First-principles data

crystal, space group, method, remark, E_f [eV per atom], observed
AuAg, P-6m2, SevenNet-0 (machine-learned potential), -, -0.04, "Ag0.5Au0.5 (alloy, Fm-3m): formation enthalpy -0.95 kcal/mol (solid solution)"
Ga2S2Se, Imm2, PBEsol+D3(BJ), doubtful: it includes the strain energy of another functional's geometry, -0.64, -